{"compound": "a-Se-Ge-Te (23 at.% Ge and 20 at.% Te, balance Se)", "method": "r2SCAN", "remark": "a learned potential made the glass", "static dielectric constant": 10.361}